Formula  Symmetry  Case  Functional  Remark  ⁴⁷Ti quadrupolar coupling constant [MHz]  Quadrupole asymmetry parameter
rutile titanium(IV) oxide  No. 136  substitutional Rh impurity at the Ti site, charge +2, spin 3/2, about C2 symmetry, nucleus: Ti with 6 O at 1.80 to 2.19 Å, 3.07 Å from the atom with the most spin, mean of 2 alike  HSE06  not checked against measurements; the ground state is unsure  21.7  0.54